Calculated properties

monoclinic HfO2 (P21/c), Ti on Hf's site next to Y on Hf's site, charge 0, spin 1/2, about C1 symmetry, nucleus: Hf with 7 O at 2.00 to 2.30 Å, 2.17 Å from the atom with the most spin
functional: DD-PBE0 on HSE06 geometries
remark: a lower, rearranged state exists; the isotropic part lacks core polarization
Hf-177 isotropic HFCC: -19.3 MHz
¹⁷⁷Hf dipolar HFC A_dip (A∥ = A_iso + 2A_dip): 0.83 MHz